At the r2SCAN level, Ba$_{4}$SbS$_{2}$ (space group Cmcm, #63) shows a density of states within about 0.4 eV of the Fermi energy of 0.551 states/eV per atom.